compound & symmetry & case & theory & remark & result \\
\hline
3C-SiC & F-43m & Se on Si's site next to a vacancy of Si, in the lowest form on its migration path & DD-r²SCAN & not checked against measurements & relaxation volume for q = +1, EF at the VBM -5.4 Å³; trace of the relaxation volume tensor for q = +1, EF at the CBM -5.7 Å³ \\
bixbyite In2O3 & - & Sn at the In position neighboring an O interstitial (Sn_In–O_i), lowest formation energy configuration for each q & HSE06 & not checked against measurements & relaxation volume for q = +1, EF at the VBM 6.6 Å³; trace of the relaxation volume tensor for q = +1, EF at the CBM 12.5 Å³; minimum dE_f/dε over defect orientations for biaxial tensile strain in the (001) plane, q = +1, EF at the VBM -96 meV/%; (dE_f/dε_∥)_max over orientations, (001) biaxial strain, tension positive, q = +1, EF = E_VBM -43 meV/%; lowest slope of formation energy vs. tensile strain among defect orientations, uniaxial stress along [110], charge +1, Fermi level at the valence band maximum -81 meV/%; formation energy change per unit tensile strain under [110] uniaxial stress, highest value over orientations, q = +1, EF at the valence band maximum 16 meV/% \\